Formula & Symmetry & System & Theory & Electron work function [eV] \\
\hline
(100) Mn₅Ga₂Si surface & I4/mmm & - & r²SCAN & 4.51 \\
CaLa2Sb2 & P4/mbm & (110) surface & r2SCAN+rVV10 & 3.11 \\
FeNb3S6 & P6322 & (0001) surface & r²SCAN & 4.36 \\
Nb3Ni & Pm-3n & (321) surface, no spin & r²SCAN & 3.83 \\
(0001) Hf₆N surface & P3̄1m & - & r²SCAN & 4.51 \\
(0001) Pd₂Te₃ surface & R3̄m & - & r2SCAN+rVV10 & 4.87 \\
(010) Mn₂Fe₃Al₃ surface & Immm & - & r²SCAN & 4.42 \\
ErSi (erbium monosilicide) & Cmcm & (001)-oriented surface & r2SCAN+rVV10 & 3.33 \\
(145̄0) Ag₆Cd surface & R3̄ & - & r²SCAN & 4.32 \\
(201) ScRhGe surface & Pnma & - & r²SCAN & 3.95 \\
(121) Fe₄Ge surface & I4/m & - & r²SCAN & 4.61 \\
(110) BaPd₄Bi₂ surface & I4/mcm & - & r²SCAN & 2.31 \\